Calculations on a (0001)-oriented hexagonal AsKSn surface (space group P63mc) with DFT-r2SCAN (remark: may be polar) yield a γ_surf of 0.42 J/m². Calculations on tetragonal LaRuSi3 (space group I4mm) with DFT-PBEsol yield an elastic shear modulus of 67 GPa and an E of 171 GPa.